Simulation summary

Calculations on a neutral O vacancy (5-fold site) in CaZnO2 (Pnma) (32-atom cell) with DD-RSH-CAM yield a calculated maximum gap around the Fermi energy of 3.719 eV and a calculated highest occupied to lowest unoccupied eigenvalue gap of 3.719 eV.
With DFT-LDA, we obtain for CsCdN3O6 (No. 146) a calculated maximum gap around the Fermi energy of 2.356 eV and a calculated highest occupied to lowest unoccupied eigenvalue gap of 2.356 eV.
With hybrid DFT (HSE06), we obtain for Hf substituting for V (site 3 of 3) in Ba2V3O9 (P21) (1 in 6) (remark: doubtful) a calculated maximum gap around the Fermi energy of 3.474 eV.
With hybrid DFT (HSE06), we obtain for ordered In0.375Ga0.625P0.875As0.125 (No. 8) a calculated maximum gap around the Fermi energy of 1.787 eV and a calculated highest occupied to lowest unoccupied eigenvalue gap of 1.787 eV.
With hybrid DFT (HSE06), we obtain for P substituting for S in Cd3STe2 (Imm2) (1 in 5) a calculated maximum gap around the Fermi energy of 1.350 eV and a calculated highest occupied to lowest unoccupied eigenvalue gap of 0.000 eV.
With CAM-B3LYP, we obtain for alpha-Ga4GeO8 (No. 12) a calculated maximum gap around the Fermi energy of 7.460 eV and a calculated highest occupied to lowest unoccupied eigenvalue gap of 7.460 eV.
Calculations on a neutral Se vacancy (site 2 of 4) in Na2B2Se7 (P-1) (44-atom cell) with DD-r²SCANH yield a calculated maximum gap around the Fermi energy of 2.687 eV and a calculated highest occupied to lowest unoccupied eigenvalue gap of 2.687 eV.
Calculations on I incorporated on the Cl sublattice (I_Cl) in Cs2AgAuCl2Br4 (No. 139) (1 in 8) with DD-r²SCANH yield a calculated maximum gap around the Fermi energy of 1.703 eV and a calculated highest occupied to lowest unoccupied eigenvalue gap of 1.363 eV.